Simulation summary

With rev-vdW-DF2//r²SCAN+rVV10, we obtain for C2H6 adsorbed on hydroxylated wurtzite ZnO(10-10), with 3.0 terminal OH, 3.0 bridging OH and 3.0 H2O per nm² (coverage 0.75 per nm², intact) (remark: not checked against measurements) an adsorption energy, negative when adsorption is favourable of -0.21 eV. With r²SCAN, we obtain for an O atom (bonded to 1 In and 2 Ga; 3.97 Å from the defect) at an O vacancy holding two H (charge 0; as two H on metals; the missing O was bonded to 1 In, 1 Ga and 1 Zn; nearest metals Zn at 2.6 Å, In at 2.6 Å, Ga at 2.7 Å, Zn at 2.9 Å and Zn at 3.2 Å) in amorphous InGaZnO4 of low density (5.53 g/cm³) (remark: such values missed their lab check; a learned potential made the glass) a ¹⁷O quadrupole coupling constant (C_Q) of 5.51 MHz and a η (EFG) of 0.33. Calculations on CCCC* dissociation to 2 C2* on CsCl-type RuSi(110) with Ru/Si termination with harmonic transition-state theory on rev-vdW-DF2 (remark: this method missed its lab check on barriers) yield a log10 of the site-normalized backward rate constant in s⁻¹ at unit coverages, 300 °C of 5.1. Calculations on the gas-phase dissociative ionization e⁻ + GaHMeCl → GaHCl + CH3⁺ + 2 e⁻ with r²SCAN-D4//ωB97X-D3(BJ) (remark: not checked against measurements) yield a thermochemical threshold Eth(0 K) of 13.10 eV. Calculations on Ru substituting for Ti (Ru_Ti) in TiN (titanium nitride) (No. 225) with r²SCAN yield a partial charge on ruthenium from Bader analysis of 0.98 e, a magnetic moment on the Ru atom of 0.0 Bohr magnetons, a relaxation volume of 0.7 Å³ and a closest Ru-N contact of 2.15 angstrom. With HSE, we obtain for the Mg–H complex (Mg_Si–Hᵢ) in alpha-quartz silica (spin magnetic moments of 0 and 1 μB in charge states +1 and 0, respectively, metastable in charge state +1) (remark: it has rearranged away from the named sites; a lower electronic state was found; such values missed their lab check) a Franck–Condon relaxation energy in charge state +1 after a vertical transition from charge state 0 of 2.40 eV and a Franck–Condon relaxation energy in charge state 0 after a vertical transition from charge state +1 of 5.08 eV. With rev-vdW-DF2 on r²SCAN+rVV10 geometries, we obtain for the reaction Hf-O + NH3 → Hf-NH2 + H-O of one molecule with one Hf-O bond in HfO₂ in non-crystalline form (min. found across such bonds) (remark: the same calculation in r2SCAN+rVV10 missed its lab check on reaction energies; a learned potential made the glass; the search is unsure in glasses with a metal; the attacked bond doesn't fully break) a product-state energy with the free molecule plus empty glass as the zero of energy (negative = more stable) of -0.18 eV. With one-shot HSE06 on r²SCAN+rVV10 orbitals and geometries, we obtain for a free-standing (001) film of 6 cation layers cut from anatase (I41/amd) TiO2 (2×2 cell, with 2 × (O added as a peroxide) on each face per 57 Å² cell) (remark: not checked against measurements) an E_surf (mean of both faces, relative to the crystal and free O2 at 0 K) of 1.19 J/m², an energy change on O₂ uptake by the bare film to form peroxide, per oxygen atom added (negative if favored) of 0.184 eV and a change in ionization potential relative to the bare film (from the bulk VBM, averaged over both surfaces) of 0.63 eV. Calculations on gaseous Sc(nacnac)3 (nacnac: N,N'-dimethyl-2,4-pentanediiminato) with PBE0-D3(BJ) yield a dipole moment μ of 0.09 D, an E_HOMO of -4.98 eV, a calculated E_gap (HOMO-LUMO) of 4.24 eV, a zero-point vibrational correction of 1528.4 kJ mol⁻¹, a standard molar entropy S°_m(298 K) of 852 J/(mol K) and a harmonic wavenumber of the strongest infrared band of 1619 1/cm. With PBEsol ΔSCF on r²SCAN+rVV10 geometries, we obtain for a Cl atom (in ClMoO2; bonded to Mo) of the adsorbed product of the step MoO2Cl2 → MoO2Cl* + Cl* on bare W(110) slab (at a coverage of 0.88/nm²) (remark: its lab check passed, but had no case like this; the product may have lower forms) a Cl 2p3/2 binding energy (referenced to the Fermi level, calibrated to one measured line) of 198.04 eV. Calculations on polar orthorhombic (Pca21) HfO2 with Ba on 3.12% of the cation sites and compensating vacancies on 1.56% of the O sites ((001) film at -2% biaxial strain, one quasi-random Hf31BaO63 cell, single domain, axis 1 the long one and 3 along the polarization as counted from fluorite) with r²SCAN+rVV10 (remark: not checked against measurements) yield a d33,eff of a clamped film along the film normal of -2.19 pm/V. With harmonic transition-state theory on optB88-vdW//rev-vdW-DF2, we obtain for SiCl₃I(ads) → SiCl₂I(ads) + Cl(ads) on Si-terminated PtSi(011) (axes b < a < c) (remark: the same calculation in rev-vdW-DF2 missed its lab check on barriers; further bonds break past the saddle) a log10(kf/s⁻¹) at 200 °C of 8.7, a log10(kf/s⁻¹) at 300 °C of 9.5, a log10(kf/s⁻¹) at 400 °C of 10.0, a log10 of the site-normalized backward rate constant in s⁻¹ at unit coverages, 300 °C of -3.6 and a log10 of the reactive uptake coefficient per gas-surface collision at T = 300 °C of -2.3.